DFT results

Task: estimate the r2SCAN+U result for InCuO3 (R3c).
Answer: largest atomic moment 0.88 μB, magnetisation 0.00 T and lead of parallel spins over the best other order -176 meV per magnetic atom

Task: estimate the r²SCAN result for Co2MnW (P21/m).
Answer: volume 12 Å³/atom

Task: estimate the r²SCAN result for Ca3AsP (Ibca).
Answer: formation energy -1.3 eV/atom

Q: What does r2SCAN+rVV10 give for Cu2SrO2 (I41/amd)?
A: The shear modulus is 30 GPa and the Young's modulus is 82 GPa.

Q: What does r²SCAN give for InZnLa2 (Fm-3m)?
A: The density is 6.48 g/cm³, the energy above competing phases is 31 meV/atom, the cohesive energy is 3.41 eV/atom and the states at Fermi level is 0.96 per eV per atom.

Q: What does DD-r2SCANH with spin-orbit coupling give for CaSeO4 (P2/c)?
A: The excess of the least direct gap over the band gap by DD-r2SCANH is 0.00 eV.

Q: What does r²SCAN give for PdMg2Ca (Cmcm)?
A: The formation energy is -0.5 eV/atom.

Task: estimate the r²SCAN result for AlZnCo4U4 (P4/m) (remark: the magnetic order is undecided).
Answer: largest atomic moment 1.67 μB, magnetisation 0.45 T and size of the spin polarisation at Fermi level 29 %

Task: estimate the r²SCAN result for PtW (Pmma).
Answer: bulk modulus 322 GPa

Task: estimate the r²SCAN result for NiSi3 (R-3m).
Answer: volume 14 Å³/atom

Task: estimate the r²SCAN result for V2Sc2Ba3As2O5 (I4/mmm).
Answer: formation energy -2.6 eV/atom

Task: estimate the r2SCANh result for W3O8I2 (C2/c).
Answer: calculated band gap 0.9 eV